{"compound": "4H(b)-TaSe2", "system": "Sc atom occupying a Ta lattice site (site 1 of 2), sublattice concentration 1/16", "method": "DFT (r2SCAN)", "remark": "doubtful: it includes the strain energy of another functional's geometry", "ΔE_sub [eV]": -2.26}
{"compound": "Zr2ZnIn", "space_group": "P4/mmm", "system": "(110) surface, 8.6 Å film", "method": "hybrid DFT (HSE06)", "remark": "doubtful: it includes the strain energy of another functional's geometry", "surface energy γ [J/m^2]": 1.50}
{"compound": "orthorhombic K5AgO2Cl2", "space_group": "Cmmm, #65", "system": "neutral K vacancy (13-fold site), 30-atom host supercell, chemical potentials taken from the elemental phases", "method": "r2SCAN+D4", "remark": "doubtful: it includes the strain energy of another functional's geometry", "E_form [eV]": 2.67}
{"compound": "tetragonal SrCo2GeP", "space_group": "I4mm, #107", "method": "PET-OMat-S (machine-learned potential)", "incompressibility [GPa]": 72}
{"compound": "cubic HfMnIrRh", "space_group": "F-43m, #216", "method": "PBEsol+DMFT", "largest screened d-shell local moment in the paramagnetic phase [μB]": 3.972, "largest instantaneous d-shell moment m_inst [μB]": 4.070}
{"compound": "trigonal RbIrPoO6", "space_group": "P312, #149", "method": "DFT (LDA)", "maximum spin magnetic moment on a single atom [μB]": 0.978}
{"compound": "hexagonal BaW3Se3", "space_group": "P6_3/m, #176", "method": "PET-MAD-S 1.6 (machine-learned potential)", "E_form [eV per atom]": -0.75}
{"compound": "monoclinic Ag2Cu3NiSn2", "space_group": "Pm, #6", "system": "neutral Ni vacancy, 32-atom host supercell, chemical potentials taken from the elemental phases", "method": "hybrid DFT (HSE06)", "remark": "doubtful: it includes the strain energy of another functional's geometry", "E_form [eV]": 0.61}
{"compound": "rhombohedral Ni2Se3", "space_group": "R-3c, #167", "method": "DFT (LDA)", "remark": "doubtful: it includes the strain energy of another functional's geometry", "E_form [eV per atom]": -0.31}
{"compound": "hexagonal Ta5As2P3", "space_group": "P-6m2, #187", "system": "neutral P vacancy (site 2 of 2), supercell size: 30 atoms", "method": "BEEF-vdW", "DOS near E_F (about ±0.4 eV) [states/eV per atom]": 0.317}
{"compound": "tetragonal MoCuAl2", "space_group": "P4/mmm, #123", "system": "In atom occupying an Al lattice site, 12.5% In doping", "method": "hybrid DFT (HSE06)", "DOS near E_F (about ±0.4 eV) [states/eV per atom]": 0.252, "spin polarization near E_F [%]": 24.63, "cell spin magnetic moment [μB]": 2.776, "maximum spin magnetic moment on a single atom [μB]": 0.624}
{"compound": "orthorhombic Zn2GaNO2", "space_group": "Cmc2_1, #36", "system": "(100) facet, t_film = 14.4 Å", "method": "vdW-DF3-opt1", "conduction band minimum below the vacuum level [eV]": 4.54}
{"compound": "rhombohedral CuS2", "space_group": "R-3m, #166", "system": "(11-20) facet, t_film = 12.7 Å", "method": "SOGGA", "work function φ [eV]": 5.00}
{"compound": "trigonal InGa2Al3N6", "space_group": "P31m, #157", "system": "Sn atom occupying a Ga lattice site, sublattice concentration 1/6", "method": "hybrid DFT (HSE06)", "calculated largest energy gap near the Fermi level [eV]": 2.885, "calculated highest occupied to lowest unoccupied eigenvalue gap [eV]": 0.000}
{"compound": "trigonal RuCoCu", "space_group": "P-3m1, #164", "system": "(10-10) facet, t_film = 4.5 Å", "method": "DFT (r2SCAN)", "DOS near E_F (about ±0.2 eV) [states/eV per atom]": 0.969, "spin polarization near E_F [%]": -4.84, "maximum spin magnetic moment on a single atom [μB]": 1.941}
{"compound": "La4Si2Sb", "space_group": "I-42d", "method": "DFT (r2SCAN)", "lattice constant a [Å]": 9.493, "c-axis lattice parameter [Å]": 9.438}
{"compound": "tetragonal Ru2CoNi2Al5", "space_group": "P4mm, #99", "system": "(110) facet, t_film = 6.2 Å", "method": "r2SCAN+rVV10", "DOS near E_F (about ±0.2 eV) [states/eV per atom]": 0.492}
{"compound": "pyrope (Mg3Al2Si3O12)", "system": "neutral O vacancy, 80-atom host supercell, chemical potentials taken from the elemental phases", "method": "optB86b-vdW", "remark": "doubtful: it includes the strain energy of another functional's geometry", "E_form [eV]": 6.10}
{"compound": "LaPdBi2", "system": "(101) surface slab, approximately 8 Å thick, indexed in the unit cell of the ordered structure", "method": "DFT (r2SCAN)", "DOS near E_F (about ±0.2 eV) [states/eV per atom]": 0.642}
{"compound": "HfZrZn4", "system": "(100) surface slab, t_film ≈ 8 Å, surface ∥ parent {11-20}_hex, Hg replacing the outermost Zn", "method": "hybrid DFT (HSE06)", "remark": "doubtful: this k-mesh is coarse for a metal", "work function φ [eV]": 4.87}
{"compound": "hexagonal Ti2Al", "space_group": "P6_3/mmc, #194", "system": "(10-10) facet, t_film = 7.8 Å", "method": "DFT (PBEsol)", "surface energy γ [J/m^2]": 2.42}
{"compound": "monoclinic BaSr5O6", "space_group": "C2/m, #12", "system": "(010) facet, t_film = 16.5 Å", "method": "hybrid DFT (HSE06)", "calculated band gap [eV]": 2.70}
{"compound": "triclinic TiW7O16", "space_group": "P1, #1", "method": "DFT (r2SCAN)", "E_form [eV per atom]": -1.97}
{"compound": "Fr2KAlCl6", "space_group": "Fm-3m", "system": "Cs substituting for K, 1 in 4", "method": "hybrid DFT (HSE06)", "remark": "doubtful: it includes the strain energy of another functional's geometry", "ΔE_sub [eV]": 0.32}